Calculated properties

formula & space group & theory & result \\
\hline
Cr1 Ge1 O6 Sb1 & P4$_{2}$nm, tetragonal & r2SCAN+U & closest Ge–O contact distance 1.89 angstrom; closest Cr–O contact distance 1.97 angstrom; closest Sb–O contact distance 1.98 angstrom \\
Ba1 Be2 O7 Si2 & Pmn2$_{1}$, orthorhombic & DFT-r2SCAN & closest Be–O contact distance 1.59 angstrom; closest Si–O contact distance 1.61 angstrom; closest Ba–O contact distance 2.77 angstrom \\
Ca1 O6 Pt1 Sr2 & P2$_{1}$/c, monoclinic & DFT-r2SCAN & closest Pt–O contact distance 1.95 angstrom; closest Ca–O contact distance 2.25 angstrom; closest Sr–O contact distance 2.53 angstrom \\
monoclinic Bi$_{4}$Ti$_{3}$O$_{12}$ & - & DFT-r2SCAN & closest Ti–O contact distance 1.75 angstrom; closest Bi–O contact distance 2.19 angstrom \\